Simulation summary

| formula | functional | remark | result | observed |
|---|---|---|---|---|
| Na on InAs(110) | r²SCAN with HSE06 band edges | this method failed a lab check: a barrier's change between two contacts on one III–V crystal; this method failed a lab check: a barrier's change between two nitrides or other such compounds on Si or Ge | n-type barrier height -0.70 eV; p-type barrier height 0.94 eV | - |
| film of Hf₂Au on SiGe(110) | r²SCAN with HSE06 band edges | this method failed its lab check | n-type barrier height 0.42 eV; p-type barrier height 0.61 eV | - |
| amorphous Si0.7Hf0.3O1.71N0.19 on Si | r²SCAN with hybrid band edges | a learned potential made the glass; this method failed its lab check | CBO (barrier for electrons) 2.435 eV; VBO (barrier for holes) 4.039 eV | - |
| monolayer MoS2 on Ta2Se | r²SCAN+rVV10 with HSE06 band edges | this method failed a lab check: a barrier's change between two contacts, against spectra | n-type barrier height 0.167 eV; p-type barrier height 1.911 eV | - |
| film of VPt₂ on α-Ga₂O₃(0001) | r²SCAN with HSE06 band edges | this method failed its lab check | n-type barrier height 0.91 eV; p-type barrier height 3.72 eV | - |
| Ag(111) on TiO2(101) (rutile structure) | r²SCAN+rVV10 with HSE06 band edges | - | n-type barrier height 0.43 eV | Ag on TiO2: Schottky barrier for electrons = 0.9 eV (approximate, junction annealed in air at 250 C, I-V) |
| film of ReSi on Si(111), with segregated Ir | r²SCAN with HSE06 band edges | this method failed its lab check | n-type barrier height 0.64 eV; p-type barrier height 0.48 eV | - |
| film of CaSi on 4H-SiC(000-1) | r²SCAN with HSE06 band edges | this method failed its lab check | n-type barrier height 2.36 eV; p-type barrier height 0.77 eV | - |